Simulation summary

1. single K atom on free-standing monolayer 1H-MoSe₂ with a V_MoSe6 vacancy complex (one Mo and its six Se neighbours missing), relaxed adsorption geometry: r2SCAN+rVV10 atoms-in-molecules (AIM) charge on K 0.86 e, Hirshfeld magnetic moment of K 0.00 μ_B, net magnetic moment (spin) 1 μ_B, nearest-neighbour K–Se distance 3.38 Å
2. Ag (Fm-3m), K migration by the vacancy mechanism, on Ag's site, paired with a vacancy of Ag: r²SCAN Bader atomic charge of potassium in the transition-state configuration 0.67 e, transition-state potassium magnetic moment 0 μ_B, relaxation volume ΔV_rel at the transition state 12.6 Å3, d_min(K-Ag) at the TS 2.94 Å